DFT results

Formula; Space group; System; Theory; Shortest F–Ga distance around F (×2) [Å]; Longitudinal force constant Φ_L(F–Ga) for the 2 Ga atoms nearest to F [eV/Å²]; Nearest-neighbor F–O distance [Å]; F–O stretching force constant for the nearest O atom [eV/Å²]; F–O distance (2nd to 3rd nearest O atoms) [Å]; F–O stretching force constant for the 2nd to 3rd nearest O atoms [eV/Å²]
beta-Ga2O3; C2/m; interstitial F, charge -1; GGA-PBEsol; 1.96; 5.2; 2.27; 6.3; 2.34; 5.6